Calculated properties

When a hydrogen interstitial defect (Hᵢ) in Mg₂SnSiN₄ (I4̄2m, No. 121) is calculated with DFT (r2SCAN), the change in total magnetic moment of the cell on adding one H atom is 0.00 μ_B. When a hydrogen interstitial defect (Hᵢ) in VCrB₈ (Pmmm, No. 47) is calculated with DFT (r2SCAN), the change in total magnetic moment of the cell on adding one H atom is 0.00 μ_B. We ran DFT (r2SCAN) on interstitial H in Ru4ZnSi3 (Im-3m) and found that its change in total magnetic moment of the cell on adding one H atom is 0.00 μ_B. When a hydrogen interstitial defect (Hᵢ) in Ti₂MoB₄C (R3m, No. 160) is calculated with DFT (r2SCAN), the change in total magnetic moment of the cell on adding one H atom is 0.00 μ_B. When a hydrogen interstitial defect (Hᵢ) in Sc₂Ti₆C₇ (C2/m, No. 12) is calculated with revTPSS, the change in total magnetic moment of the cell on adding one H atom is 0.00 μ_B. We ran DFT (r2SCAN) on interstitial H in NbW (Pm-3m) and found that its change in total magnetic moment of the cell on adding one H atom is 0.00 μ_B. When a hydrogen interstitial defect (Hᵢ) in TaIrGe (P6̄2m, No. 189) is calculated with DFT (r2SCAN), the change in total magnetic moment of the cell on adding one H atom is -0.91 μ_B. We ran DFT (r2SCAN) on a hydrogen interstitial defect (Hᵢ) in Fe₃Co₂Ge₃ (P6₃/mcm, No. 193) and found that its change in total magnetic moment of the cell on adding one H atom is -0.57 μ_B and its drop in the cell's total magnetization with one H atom added is 0.57 μ_B. We ran revTPSS on a hydrogen interstitial defect (Hᵢ) in Rh₂InGa (P4/mmm, No. 123) and found that its change in total magnetic moment of the cell on adding one H atom is 0.00 μ_B. We ran DFT (r2SCAN) on a hydrogen interstitial defect (Hᵢ) in NiRh₂ (Immm, No. 71) and found that its change in total magnetic moment of the cell on adding one H atom is 1.31 μ_B and its drop in the cell's total magnetization with one H atom added is -1.31 μ_B. When a hydrogen interstitial defect (Hᵢ) in Fe₇Rh₆ (R3̄, No. 148) is calculated with DFT (r2SCAN), the change in total magnetic moment of the cell on adding one H atom is -0.81 μ_B and the drop in the cell's total magnetization with one H atom added is 0.81 μ_B. We ran DFT (r2SCAN) on a hydrogen interstitial defect (Hᵢ) in Y₆Cu₂₃ (Fm3̄m, No. 225) and found that its change in total magnetic moment of the cell on adding one H atom is 0.00 μ_B.